When a neutral Cs interstitial in CsYCdBr6 (P312) (27-atom cell) is calculated with optPBE-vdW, the total magnetic moment per cell is 0.999 Bohr magnetons and the largest local magnetic moment (spin contribution) is 0.320 Bohr magnetons.